First-principles data

MACE-MPA-0 (machine-learned potential) run on CuScSe2 (I-42d, #122) finished: E_f = -0.95 eV atom⁻¹